Calculated properties

| compound | symmetry | case | theory | remark | result | experimental value |
|---|---|---|---|---|---|---|
| SiGe | P3m1 | As substituting for Ge (site 3 of 6), 1 in 18 | DFT-PBEsol | - | calculated HOMO-LUMO gap 0.000 eV | - |
| Al4PAs3 | R3m, rhombohedral | gallium on the aluminum site (Ga_Al) (site 1 of 4), +3% equibiaxial strain in (0001) ∥ cubic {111}, replacing 1 in every 16 | mBJ | - | calculated HOMO-LUMO gap 1.857 eV | - |
| PbS | P63mc | neutral S vacancy, 36-atom cell | rev-vdW-DF2 | - | calculated HOMO-LUMO gap 0.184 eV; calculated widest band gap in the vicinity of the Fermi level 0.202 eV | undoped PbS (rock salt): band gap 0.4 eV (end member of PbS-SrS alloy series) |
| β-germanium nitride | - | bismuth on the germanium site (Bi_Ge), 1 out of 12 | PBE0 | - | calculated HOMO-LUMO gap 0.000 eV | - |
| ZrSi2N4 | Pm, monoclinic | oxygen on the nitrogen site (O_N) (site 3 of 8), 12.5% O doping | r2SCAN+rVV10 | - | calculated HOMO-LUMO gap 0.000 eV | - |
| rutile titanium dioxide | P4_2/mnm, tetragonal | chlorine on the oxygen site (Cl_O), 1 out of 16 | PBE0 | - | calculated HOMO-LUMO gap 0.000 eV | - |
| W4Se5Te3 | P3m1 | P substituting for Se (site 2 of 5), 20% P | DFT-PBE | - | calculated HOMO-LUMO gap 0.000 eV | - |
| AlIn5Sb6 | Pmm2, orthorhombic | neutral antisite indium on the antimony sublattice (In_Sb) (site 3 of 4), 24 atoms/cell | HSE06+D3(BJ) | doubtful: the moment doesn't fit the electron count, so bands are partly filled on this k-mesh | calculated HOMO-LUMO gap 0.000 eV; total spin moment per cell 0.500 μ_B; max. atomic spin moment m_s 0.080 μ_B | - |